First-principles data

InGaZnO$_{4}$ quenched into the amorphous state at 3 K ps⁻¹, O atom (bonded to 1 In, 1 Ga and 1 Zn; 2.81 Å from the defect) at interstitial H (charge +1; as a hydroxyl; nearest metals Zn at 2.3 Å, Ga at 2.4 Å, Zn at 2.4 Å, In at 2.6 Å and Zn at 2.7 Å) / r²SCAN (remark: not checked against measurements; a learned potential made the glass; without the cell's charged background, about 0.2 eV higher per unit of positive charge; with the core hole its sign may differ) / initial-state ΔBE(O 1s) vs. the O mean in the defect-free film: -0.41 eV / initial-state oxygen 1s core-electron binding energy minus that of the same atom without the defect: 0.01 eV